Computed values

Au1 Mg6 Pd2 (P4_2/mnm) by r²SCAN → maximum ρλ over the transport axes 17.1 ×10⁻¹⁶ Ω m²
Fe1 Ga1 Hf1 Ru1 (I-4m2) by r²SCAN → maximum ρλ over the transport axes 145 ×10⁻¹⁶ Ω m²
Ca1 Ir1 Sb2 (P4/nmm) by r²SCAN → maximum ρλ over the transport axes 52.1 ×10⁻¹⁶ Ω m²
ordered ScMg1.5Zn1.5 (R3m) by r²SCAN → maximum ρλ over the transport axes 16.3 ×10⁻¹⁶ Ω m²
Pt1 Rh3 Sn4 Sr2 (P-4m2) by r²SCAN → maximum ρλ over the transport axes 37.7 ×10⁻¹⁶ Ω m²
PdRhIrS4 (Imma) by r²SCAN → maximum ρλ over the transport axes 25.3 ×10⁻¹⁶ Ω m²
Al1 Ga1 Pt2 Y1 (I-4m2) by r²SCAN → maximum ρλ over the transport axes 15.7 ×10⁻¹⁶ Ω m²
Pd5 Pt1 Zr2 (Pbam) by r²SCAN → maximum ρλ over the transport axes 44.0 ×10⁻¹⁶ Ω m²
Sc3Pd4Ga2 (C2/m) by r²SCAN → maximum ρλ over the transport axes 30.8 ×10⁻¹⁶ Ω m²
Ba1 Ca1 Cu1 Sr2 (P4/mmm) by r²SCAN → maximum ρλ over the transport axes 31.3 ×10⁻¹⁶ Ω m²
Co2 Ge1 Mg2 (P4/mbm) by r²SCAN → maximum ρλ over the transport axes 55.7 ×10⁻¹⁶ Ω m²
Au3 Mg2 Rh1 (Pm) by r²SCAN → maximum ρλ over the transport axes 13.1 ×10⁻¹⁶ Ω m²
Pd2 Pt1 Sr8 (C2/m) by r²SCAN → maximum ρλ over the transport axes 54.0 ×10⁻¹⁶ Ω m²
Ni1 O1 Zr3 (Cmcm) by r²SCAN → maximum ρλ over the transport axes 20.4 ×10⁻¹⁶ Ω m²
Ni1 Se2 Zr6 (P-62m) by r²SCAN → maximum ρλ over the transport axes 130 ×10⁻¹⁶ Ω m²
ordered Cr2Ga0.5Al0.5 (P4/mmm) by r²SCAN → maximum ρλ over the transport axes 197 ×10⁻¹⁶ Ω m², degree of transport spin polarisation -35 %
Ba2 Se6 Y3 (C2/m) by r2SCAN+rVV10 → maximum ρλ over the transport axes 47.9 ×10⁻¹⁶ Ω m²
La1 Rh4 Sb3 Sr2 (P-4m2) by r²SCAN → maximum ρλ over the transport axes 56.3 ×10⁻¹⁶ Ω m², degree of transport spin polarisation 31 %
Ag9 Ba1 Sr2 (R-3m) by r²SCAN → maximum ρλ over the transport axes 24.3 ×10⁻¹⁶ Ω m²
B4 Nb5 Ru10 Zn1 (P4/m) by r²SCAN → maximum ρλ over the transport axes 38.5 ×10⁻¹⁶ Ω m²
Au1 Y2 Zn1 (Pm) by r²SCAN → maximum ρλ over the transport axes 38.0 ×10⁻¹⁶ Ω m²
Au1 Hf3 N2 (P6_3/mmc) by r²SCAN → maximum ρλ over the transport axes 14.9 ×10⁻¹⁶ Ω m²
Pt3 Rh1 Sb4 (P2/m) by r²SCAN → maximum ρλ over the transport axes 14.3 ×10⁻¹⁶ Ω m²
Pt2 Sr3 (R-3) by r²SCAN → maximum ρλ over the transport axes 50.6 ×10⁻¹⁶ Ω m²